the Σ21 (4-21)[11-2] symmetric tilt grain boundary in L12 Al3Sc | PBEsol (remark: not checked against measurements) | work of separation, W_sep: 2.35 J/m^2
Σ83 (735)[11-2] symmetric tilt grain boundary in fluorite CoSi2 | r2SCAN (remark: not checked against measurements; may include another fault beside the boundary; a lower structure may exist; may depend on the cell's size) | work of separation, W_sep: 2.86 J/m^2
Σ43 (761)[-111] symmetric tilt grain boundary in fcc Cu | r2SCAN (remark: not checked against measurements) | work of separation, W_sep: 3.03 J/m^2
Σ65 (810)[001] symmetric tilt grain boundary in fcc Ir | r2SCAN (remark: not checked against measurements) | work of separation, W_sep: 4.64 J/m^2
bcc Mo(110)/O (10.7 atoms/nm²)/bcc Mo(110) interface, listed from the bottom up, close-packed rows parallel | PBEsol (remark: the same calculation in r2SCAN missed its lab check; an idealized interface) | minimum work of separation: 1.97 J/m^2
Σ19 (116)[1-10] symmetric tilt grain boundary in rock-salt TiN | RPBE (remark: not checked against measurements) | work of separation, W_sep: 1.24 J/m^2
Σ9 (114)[1-10] STGB in fcc Au | r2SCAN (remark: not checked against measurements; a lower structure may exist; the work of separation may be too high; may not be converged; may depend on the cell's size) | work of separation, W_sep: 1.83 J/m^2
β-Sn (211) twin boundary | PBEsol (remark: not checked against measurements; a lower structure may exist; the work of separation may be too high; the cut leaves faces that lie above the crystal's plain ones; may depend on the cell's size) | work of separation, W_sep: 1.16 J/m^2
Σ17(410)[001] STGB in bcc Nb | RPBE (remark: not checked against measurements; the work of separation may be too high; may not be converged; may depend on the cell's size) | work of separation, W_sep: 3.23 J/m^2
Rh/Rh via interface, fcc (111) on both sides, with 3.6 S atoms/nm² at the interface, listed from the bottom up, close-packed rows parallel, the two leads aligned | RPBE (remark: the same calculation in r2SCAN missed its lab check; an idealized interface; the parted faces rebuild) | minimum work of separation: 2.49 J/m^2
hcp-Zr symmetric tilt GB, GB plane (11-26), tilt axis [1-100] | PBEsol (remark: not checked against measurements; a lower structure may exist; the work of separation may be too high; may not be converged; may depend on the cell's size) | work of separation, W_sep: 3.41 J/m^2
Σ13 (320)[001] symmetric tilt grain boundary in fluorite NiSi2 | PBEsol (remark: not checked against measurements; the cut leaves faces that lie above the crystal's plain ones) | work of separation, W_sep: 2.10 J/m^2